Computed values

- gas-phase abstraction Sc(MeCp)3 + OH → Sc(cyclo[C(CH2)CHCHCHCH])(MeCp)2 + H2O: r2SCAN-D4//ωB97X-D3(BJ) (remark: the same calculation in ωB97M-V missed its lab check on transition metals' reaction enthalpies) reaction enthalpy at 298 K -153.3 kJ/mol